Simulation summary

At the OFR2 level, K2Pd2CoS4 [Fmmm] (AFM stacking of FM (100) layers) (remark: doubtful: it includes the strain energy of another functional's geometry) shows a ΔE vs. the FM-initialized calculation of -1.66 meV per Co atom.

According to DFT-r2SCAN, Co8InSiAl6 [Fmmm] (non-spin-polarized) (remark: doubtful: it includes the strain energy of another functional's geometry) has a ΔE vs. the FM-initialized calculation of 34.52 meV per Co atom.

According to MS0, Co2BiSbO6 [R-3] (no spin) (remark: doubtful: it includes the strain energy of another functional's geometry) has a ΔE vs. the FM-initialized calculation of -7.15 meV per Co atom.

At the optB86b-vdW level, Ta3WCo8 [R3m] (no spin) (remark: doubtful: it includes the strain energy of another functional's geometry) shows a ΔE vs. the FM-initialized calculation of 0.22 meV per Co atom.

According to DFT (LDA), CsCl-type CoSi (non-spin-polarized) (remark: doubtful: it includes the strain energy of another functional's geometry) has a ΔE vs. the FM-initialized calculation of 6.03 meV per Co atom.

At the DFT-HSE06 level, Co4Au [I4/m] (no spin) (remark: doubtful: it includes the strain energy of another functional's geometry) shows a ΔE vs. the FM-initialized calculation of 1333 meV per Co atom.

According to DFT-HSE06, La3CoInS7 [P63] (no spin) (remark: doubtful: it includes the strain energy of another functional's geometry) has a ΔE vs. the FM-initialized calculation of 816.3 meV per Co atom.

According to LAK, Co3Pt5 [Cmmm] (non-spin-polarized) (remark: doubtful: it includes the strain energy of another functional's geometry) has a ΔE vs. the FM-initialized calculation of 1270 meV per Co atom.

At the DFT-r2SCAN level, Co2AgAl4 [R-3m] (no spin) (remark: doubtful: it includes the strain energy of another functional's geometry) shows a ΔE vs. the FM-initialized calculation of 109.5 meV per Co atom.

According to DFT-r2SCAN, Ba2CoPO6 [Fm-3m] (spins alternating (111) planes) (remark: doubtful: the reference from which the result counts may be unsound) has a ΔE vs. the FM-initialized calculation of -35.18 meV per Co atom.

According to DFT-r2SCAN, RbCoBiCl6 [P312] (AFM stacking of FM (0001) layers) (remark: doubtful) has a ΔE vs. the FM-initialized calculation of 0.16 meV per Co atom.

According to AM05, Nb2CoAl4 [Cm] (non-spin-polarized) (remark: doubtful: it includes the strain energy of another functional's geometry) has a ΔE vs. the FM-initialized calculation of -44.08 meV per Co atom.

At the DFT-HSE06 level, LaCoPtSi2 [P4/nmm] (non-spin-polarized) (remark: doubtful: it includes the strain energy of another functional's geometry) shows a ΔE vs. the FM-initialized calculation of 211.0 meV per Co atom.

At the WC level, ScCoC [P42/mmc] (AFM stacking of FM (110) layers) (remark: doubtful: it includes the strain energy of another functional's geometry) shows a ΔE vs. the FM-initialized calculation of 4.91 meV per Co atom.

At the DFT-r2SCAN level, WCoPt2 [I4/mmm] (AFM stacking of FM (110) layers) (remark: doubtful: it includes the strain energy of another functional's geometry) shows a ΔE vs. the FM-initialized calculation of -20.20 meV per Co atom.

At the DFT-r2SCAN level, LaCo2P [Cmmm] (AFM stacking of FM (100) layers) (remark: doubtful: it includes the strain energy of another functional's geometry) shows a ΔE vs. the FM-initialized calculation of 6.99 meV per Co atom.